DFT results

Crystal & Symmetry & System & Method & Remark & Result \\
\hline
In2SnGeGa2S6 & Amm2 & - & HSE06 & - & E$_{form}$ -0.31 eV/atom \\
Al$_{5}$InSb$_{6}$ & Pm, #6 & (001) plane strained biaxially by +1% & HSE06@PBE & - & theoretical bandgap 1.46 eV \\
Ti8Fe6IrPt & I4/mmm, tetragonal & biaxially strained by -2% in the (110) plane & HSE06 & - & theoretical bandgap 0.00 eV \\
BaTaP2 & R-3m & - & PBEsol & - & near-Fermi-level density of states (DOS, window half-width ≈ 0.2 eV) 0.548 states/eV per atom; Fermi-surface average of v$_{F}$ 4.290 10⁵ m/s; G$_{H}$ 53.33 GPa; Hill-averaged Young's modulus 134.3 GPa; elastic tensor component C$_{11}$ 149.4 GPa; elastic tensor component C$_{12}$ 44.62 GPa \\
Bi$_{2}$InSe$_{4}$ & R-3m, #166 & - & r2SCAN & - & near-Fermi-level density of states (DOS, window half-width ≈ 0.2 eV) 0.623 states/eV per atom \\
alpha-O & C2/m & started as C2/c & OFR2 & - & magnetization M 1.00 μB/atom \\
AuIr$_{3}$Y$_{4}$ & P4/mmm, #123 & uniaxially strained by +3% along [100] & MACE-MPA-0 (machine-learned potential) & - & strain energy 4.294 meV per atom; axial stress under uniaxial loading (tensile positive) 2.370 GPa \\
ordered Ba$_{0.5}$Sr$_{0.5}$Se$_{0.75}$Te$_{0.25}$ & I4/mmm, #139 & P = 2 GPa & PBEsol & - & electron band mass 0.34 m₀ \\
vanadium monoselenide & P6$_{3}$/mmc, #194 & (10-10) plane strained biaxially by +1.2% & PBEsol & not the ground state & magnetization M 1.04 μB/atom \\
Al$_{4}$In$_{2}$As$_{3}$P$_{3}$ & P3m1, #156 & (0001) plane strained biaxially by -0.75% & revPBE0 & - & theoretical bandgap 2.15 eV \\
PtAlW$_{2}$ & Pmmm, #47 & - & PBEsol & - & atomic volume 15.1 Å³ per atom \\
strontium peroxide & Pnma, #62 & (001) plane strained biaxially by +0.8% & PBEsol & - & absorption edge at α = 10 μm⁻¹ 5.410 eV; reflectance at 589 nm 7.994 %; real refractive index (589 nm) 1.788; optical extinction coefficient at a wavelength of 589 nm 0.000; real refractive index (193 nm) 2.114; optical extinction coefficient at a wavelength of 193 nm 0.238 \\
ordered In$_{0.5}$Ga$_{1.5}$NAs & R3m, #160 & P = 12 GPa & PBEsol & - & atomic volume 14.9 Å³ per atom \\
sulfur(IV) oxide & Aea2, #41 & P = 1 GPa & PBEsol+D3(BJ) & - & theoretical smallest valence-to-conduction band gap at the same k-point 3.394 eV \\
hafnium germanate & Cmmm, #65 & - & rev-vdW-DF2 & - & electron band mass 0.33 m₀ \\
InFe$_{6}$Sb & P4/mmm, #123 & (001) plane strained biaxially by +2.4% & HSE12 & - & theoretical bandgap 0.00 eV \\